Calculated properties

r2SCAN predicts that Fe₅PtPd₃Ni (No. 99) has a net magnetic moment of 1.73 μB/atom.
r2SCAN gives V₆NiGa (No. 200) (on the lattice of Mo6NiGa) a net magnetic moment of 0.46 μB/atom.
HSE06 predicts that PuGa (No. 139) has a net magnetic moment of 2.72 μB/atom.
r2SCAN predicts that Pd₉Ni₂Au (No. 123) (at 9 GPa) has a net magnetic moment of 0.38 μB/atom.
PBEsol predicts that V₄Cd₅O₁₂ (No. 15) has a net magnetic moment of 0.28 μB/atom.
r2SCAN gives La4VP2Se (P2/m) (remark: not the ground state) a net magnetic moment of 0.53 μB/atom.
LDA gives Fe6InSi (R-3m) (on the lattice of Fe6AlSi) a net magnetic moment of 1.36 μB/atom.
r2SCAN predicts that IrNiPd₄ (No. 38) (remark: doubtful: two programs disagree under PBEsol) has a net magnetic moment of 0.52 μB/atom.